formula & case & theory & calculated minimum vertical band gap [eV] \\
\hline
InS & sheet, two layers, turned 180°, S over S & PBE0@PBE & 3.008 \\
WSeTe & sheet, two layers, turned 180°, Se over a hollow & rVV10 & 0.763 \\
InGaSSe & two-dimensional crystal, two layers, parallel, Se over a hollow & HSE06+D3(BJ) & 2.166 \\
WSSe & sheet, two layers, parallel, S over W & rSCAN & 1.365 \\